DFT results

[HSE06] MgCd2Zn3Te6 (space group Pmm2), neutral Zn vacancy (site 2 of 3), 24-atom cell (remark: doubtful: the moment doesn't fit the electron count, so bands are partly filled on this k-mesh): calculated maximum bandgap in the neighbourhood of the Fermi energy = 1.541 eV, calculated occupied-unoccupied gap = 0.000 eV, total spin moment per cell = 1.25 μ_B, largest local spin magnetic moment μ_spin = 0.182 μ_B
[r²SCAN+rVV10] monoclinic CoFCl (space group No. 11), free-standing 2D crystal, 1 layer: CBM depth below vacuum = 5.05 eV
[HISS] rhombohedral silver(I) chloride (space group No. 160), (11-20) surface plane, 6.3 Å film: ionization potential (IP) = 7.94 eV [expt.: AgCl (Fm-3m): ionisation energy = 6 eV (photoemission threshold)]
[PET-OMAD-S (machine-learned potential)] MgZnAl (space group P31m), neutral Zn vacancy (next to 6 Al and 3 Mg), 27-atom cell, from the pure elements: E_f = 0.83 eV
[r2SCAN] ZrIr5P (space group P4/mmm): density of states within about 0.4 eV of the Fermi energy = 0.525 states/eV per atom
[HSE06] trigonal intermetallic Nb4V2Mo3 (space group No. 164), (11-20) surface plane, 6.7 Å film: calculated Eg = 0.00 eV
[vdW-DF] rhombohedral intermetallic Ta3W2Mo3 (space group No. 166), Sc incorporated on the Ta sublattice, 1 in 12: density of states within about 0.4 eV of the Fermi energy = 0.645 states/eV per atom
[PBEsol] Mg2PdZn5 (space group I4/mmm), Mn substituting for Mg, 1 in 8: energy of substitution = 0.43 eV
[OFR2] tetragonal intermetallic BaGaAl (space group No. 129), neutral missing Ga atom, 24-atom cell, from the pure elements (remark: doubtful: it includes the strain energy of another functional's geometry): E_f = 2.13 eV
[r²SCAN+D3(BJ)] tetragonal ThNAt (space group No. 129), neutral missing N atom, 24-atom cell: total spin moment per cell = 1 μ_B, largest local spin magnetic moment μ_spin = 0.071 μ_B
[PBEsol+SOC] HCoOCl (space group P63mc) (remark: doubtful): calculated maximum bandgap in the neighbourhood of the Fermi energy = 0.591 eV
[PBEsol] tetragonal intermetallic Ti3Ag2 (space group No. 139), Pb incorporated on the Ag sublattice, 1 in 18: density of states within about 0.4 eV of the Fermi energy = 1.102 states/eV per atom